vdW-DF2 run on Cd2HgO3 (space group R-3m) finished: atomic volume = 17 Å3/atom